Computed values

crystal, symmetry, system, method, remark, ²⁹Si a_iso [MHz], ²⁹Si dipolar hyperfine coupling T (A∥ = a_iso + 2T) [MHz]
disilicon dinitride oxide, Cmc2_1, "complex of nitrogen on the oxygen site and nitrogen-site carbon, charge +1, spin 1/2, about C1 symmetry, nucleus: Si with 1 O at 1.64 Å, 2 N at 1.70 to 1.71 Å and 1 C at 2.02 Å, 3.15 Å from the atom with the most spin", DD-PBE0 on HSE06 geometries, the isotropic part lacks core polarization, -71.5, -10.3
4H-silicon carbide, -, "complex of silicon-site magnesium and silicon-site boron, 4H polytype, charge +1, spin 1, on the quasi-cubic site of Si and the quasi-cubic site of Si, about C1 symmetry, nucleus: Si with 4 C at 1.87 to 1.90 Å, 1.87 Å from the atom with the most spin", HSE06 hybrid DFT, the isotropic part lacks core polarization, 11.2, -0.69